Simulation summary

scalar-relativistic LDA gives a free pair of neutral titanium and arsenic atoms (unrestricted formalism, lowest electronic state obtained) (remark: unlike r2SCAN's) a net number of unpaired spins (1.6 Å apart) of 1.

scalar-relativistic r2SCAN predicts that a free pair of neutral indium and tungsten atoms (unrestricted formalism, lowest electronic state obtained) has a net number of unpaired spins (0.45 Å apart) of 1, a net number of unpaired spins (0.5 Å apart) of 1, a net number of unpaired spins (0.7 Å apart) of 1, a net number of unpaired spins (0.8 Å apart) of 1, a net number of unpaired spins (0.9 Å apart) of 1 and a net number of unpaired spins (1 Å apart) of 3.

scalar-relativistic LDA predicts that an isolated pair of neutral Si and Ar atoms (lowest electronic state found, spin-unrestricted) (remark: unlike r2SCAN's) has a net number of unpaired spins (0.45 Å apart) of 2, a net number of unpaired spins (0.5 Å apart) of 2, a net number of unpaired spins (0.6 Å apart) of 2, a net number of unpaired spins (0.7 Å apart) of 2 and a net number of unpaired spins (0.8 Å apart) of 2.

scalar-relativistic PBE0 gives an isolated pair of neutral Cl and V atoms (lowest electronic state found, spin-unrestricted) (remark: unlike r2SCAN's) a net number of unpaired spins (1.1 Å apart) of 4, a net number of unpaired spins (1.2 Å apart) of 2, a net number of unpaired spins (1.3 Å apart) of 2, a net number of unpaired spins (1.4 Å apart) of 2 and a net number of unpaired spins (1.5 Å apart) of 2.

scalar-relativistic PBE0 gives a free pair of neutral arsenic and cesium atoms (unrestricted formalism, lowest electronic state obtained) (remark: unlike r2SCAN's) a net number of unpaired spins (0.45 Å apart) of 2.

scalar-relativistic Hartree-Fock predicts that a free pair of neutral rubidium and yttrium atoms (unrestricted formalism, lowest electronic state obtained) (remark: unlike r2SCAN's) has a net number of unpaired spins (0.3 Å apart) of 2, a net number of unpaired spins (0.6 Å apart) of 2, a net number of unpaired spins (0.7 Å apart) of 2, a net number of unpaired spins (0.8 Å apart) of 2, a net number of unpaired spins (1 Å apart) of 2 and a net number of unpaired spins (1.1 Å apart) of 6.

scalar-relativistic r2SCAN gives an isolated pair of neutral P and Tc atoms (lowest electronic state found, spin-unrestricted) a net number of unpaired spins (1.8 Å apart) of 2 and a net number of unpaired spins (2 Å apart) of 4.

scalar-relativistic MP2 gives an isolated pair of neutral Cu and Ga atoms (lowest electronic state found, spin-unrestricted) (remark: less sure, as one determinant describes the pair poorly; unlike r2SCAN's) a net number of unpaired spins (0.7 Å apart) of 0.00.

scalar-relativistic r2SCAN predicts that atomic Al (isolated, charge 0) (unrestricted Kohn–Sham, lowest solution located) has a net number of unpaired spins of 1 and a highest occupied orbital energy of -3.33 eV.

scalar-relativistic r2SCAN gives a free pair of neutral barium and osmium atoms (unrestricted formalism, lowest electronic state obtained) a net number of unpaired spins (0.4 Å apart) of 2, a net number of unpaired spins (0.45 Å apart) of 2, a net number of unpaired spins (0.5 Å apart) of 2, a net number of unpaired spins (0.6 Å apart) of 2, a net number of unpaired spins (0.7 Å apart) of 2 and a net number of unpaired spins (0.9 Å apart) of 2.

scalar-relativistic r2SCAN gives a free pair of neutral rhodium and cadmium atoms (unrestricted formalism, lowest electronic state obtained) (remark: spin-contaminated, so the true ground state's may differ) a net number of unpaired spins (1 Å apart) of 1, a net number of unpaired spins (1.1 Å apart) of 1, a net number of unpaired spins (1.2 Å apart) of 1 and a net number of unpaired spins (2.4 Å apart) of 1.

scalar-relativistic r2SCAN gives a free pair of neutral magnesium and rhodium atoms (unrestricted formalism, lowest electronic state obtained) a net number of unpaired spins (0.2 Å apart) of 3, a net number of unpaired spins (0.25 Å apart) of 3, a net number of unpaired spins (0.3 Å apart) of 3, a net number of unpaired spins (0.35 Å apart) of 3, a net number of unpaired spins (0.4 Å apart) of 1 and a net number of unpaired spins (0.45 Å apart) of 1.